Computed values

Ca₂Pt₃CuAl₄ (P4̄m2) / DFT-r2SCAN / formation energy per atom: -0.92 eV per atom
CaNi4B4 (P42/n) / DFT-r2SCAN / formation energy per atom: -0.35 eV per atom
K₂TlCrBr₆ (P2₁/c) / r2SCAN+U+rVV10 / formation energy per atom: -1.37 eV per atom
Ba3SrMg2Te2O12 (R3m) / DFT-r2SCAN / formation energy per atom: -2.52 eV per atom
Ra₂MnThO₆ (Fm3̄m) / r2SCAN+U / formation energy per atom: -3.04 eV per atom
NaEu2O3 (Immm) / DFT-r2SCAN / formation energy per atom: -2.83 eV per atom
Tl₄V₃F₁₀ (I4/mmm) / r2SCAN+U / formation energy per atom: -2.52 eV per atom
TaCoAu₂ (P4mm) / DFT-r2SCAN / formation energy per atom: -0.01 eV per atom
Zr5TiCo6 (C2/m) / DFT-r2SCAN / formation energy per atom: -0.26 eV per atom
Ba₂PdZn₇ (P4̄m2) / DFT-r2SCAN / formation energy per atom: -0.27 eV per atom
KTl₂PuF₆ (P1̄) / r2SCAN+U / formation energy per atom: -2.98 eV per atom
WFeRh₂ (P4/mmm) / DFT-r2SCAN / formation energy per atom: -0.11 eV per atom